{"compound": "WMoS2Te2", "space_group": "Pm", "system": "neutral S-on-Te antisite (site 4 of 4), 24-atom cell, from the pure elements", "method": "r²SCAN+rVV10", "formation energy [eV]": -1.45}
{"compound": "BaAgAlGe2", "space_group": "I-4m2, tetragonal", "system": "neutral Ge on the Al site (Ge_Al), relative to the pure elements, supercell of 25 atoms", "method": "HSE06", "remark": "doubtful: it includes the strain energy of another functional's geometry", "formation energy [eV]": 0.63}
{"compound": "CaIn2SnTe4", "space_group": "P2/m, monoclinic", "system": "neutral Ca interstitial (Ca_i), relative to the pure elements, supercell of 32 atoms", "method": "r²SCAN+SOC", "remark": "doubtful: it includes the strain energy of another functional's geometry", "formation energy [eV]": -1.45}
{"compound": "Ca2MnWN4", "space_group": "Pmn21, orthorhombic", "system": "neutral Mn on the Ca site (Mn_Ca), relative to the pure elements, supercell of 32 atoms", "method": "SevenNet-l3i5 (machine-learned potential)", "formation energy [eV]": 2.77}
{"compound": "Ni2Cu4Al9", "space_group": "P-3m1, trigonal", "system": "neutral Ni interstitial (Ni_i), relative to the pure elements, supercell of 45 atoms", "method": "r2SCAN", "formation energy [eV]": -0.97}
{"compound": "Sc5SbTe4", "space_group": "I4/m", "system": "neutral Sc vacancy (next to 2 Sb and 4 Te), 30-atom cell, from the pure elements", "method": "HSE06", "remark": "doubtful: it includes the strain energy of another functional's geometry", "formation energy [eV]": 0.29}
{"compound": "Sr2CaZn3Sn4", "space_group": "P-4m2, tetragonal", "system": "neutral Zn on the Sn site (Zn_Sn) (site 2 of 3), relative to the pure elements, supercell of 30 atoms", "method": "HSE06", "remark": "doubtful: it includes the strain energy of another functional's geometry", "formation energy [eV]": 0.30}
{"compound": "SrCa2Pt", "space_group": "Pnma", "system": "neutral O interstitial, 32-atom cell, from the pure elements", "method": "r2SCAN", "formation energy [eV]": -5.59}